First-principles data

Crystal & Symmetry & Theory & Shear modulus [GPa] & Young's modulus [GPa] \\
\hline
orthorhombic scandium tantalate & Cmmm & r2SCAN & 102 & 263 \\
rhombohedral Au₅Zn & R32 & r2SCAN & 18 & 51 \\
Cs2CaSnI6 & P21/c & r2SCAN+rVV10 & 7 & 19 \\
tetragonal V₉Mn₈Fe₂ & I4/mmm & r2SCAN & 91 & 209 \\
tetragonal NaGd₂Al₃Si₂O₁₂ & I4₁/acd & r2SCAN & 104 & 259 \\
Hf6BiN2 & C2221 & r2SCAN & 89 & 224 \\
monoclinic LuCu₃O₆ & C2/m & r2SCAN+U+rVV10 & 41 & 108 \\
orthorhombic MgRhGa₂ & Cmcm & r2SCAN & 54 & 137 \\
cubic Sr₄Be₄Ge₁₉ & I4̄3m & r2SCAN & 48 & 117 \\
LiBe2GaSe4 & I-4 & r2SCAN & 36 & 90 \\
monoclinic Ba₂BeSiO₂N₂ & C2/m & r2SCAN+rVV10 & 38 & 102 \\
monoclinic Hf₁₀Ta₂Be₄CdSi₈Te₄ & C2/m & r2SCAN+rVV10 & 51 & 122 \\
orthorhombic tungsten trioxide & Pmn2₁ & r2SCAN & 61 & 159 \\
hexagonal Th₇Co₄Ge₃Si₆ & P6̄ & r2SCAN & 58 & 151 \\
PbCl2-type zirconium diantimonide & - & r2SCAN & 56 & 138 \\
PdTe2 & P-3m1 & r2SCAN+rVV10 & 27 & 70 \\
monoclinic TiFe₁₄Co₂₆Ni₄Cu₂Ga₁₆Ge & Pm & r2SCAN & 89 & 229 \\
LiCuIn2S4 & I-4 & r2SCAN+rVV10 & 22 & 58 \\
cubic Lu₃ZrC₃ & I4₁32 & r2SCAN & 89 & 211 \\
NaNb2O5 & Cmcm & r2SCAN & 48 & 129 \\
rhombohedral ordered SrTe₀.₂Se₀.₈ & R3̄m & r2SCAN+rVV10 & 29 & 72 \\
tetragonal Ru₂PtGa₄ & I4/mmm & r2SCAN & 64 & 172 \\
LaAuSb & P63/mmc & r2SCAN & 36 & 93 \\
trigonal KZr₂AsN₂ & P3̄m1 & r2SCAN & 62 & 155 \\